the zirconium silicide ZrSi (space group Cmcm, no. 63) (stoichiometric crystal) was studied in RPBE + transition-state theory with r²SCAN vibrations (remark: the same calculation in r2SCAN missed its lab check on diffusion in compounds; a lower path may exist), where its Arrhenius activation energy of the a-axis net-transport diffusion coefficient (not the tracer one) of Zr at 300 °C equals 5.27 eV, its log10 of the mass-transport (non-tracer) diffusion coefficient of Zr along the a axis in cm²/s at 100 °C equals -71.4, its log10 of the mass-transport (non-tracer) diffusion coefficient of Zr along the a axis in cm²/s at 300 °C equals -46.5 and its log10 of the mass-transport (non-tracer) diffusion coefficient of Zr along the a axis in cm²/s at 400 °C equals -39.6.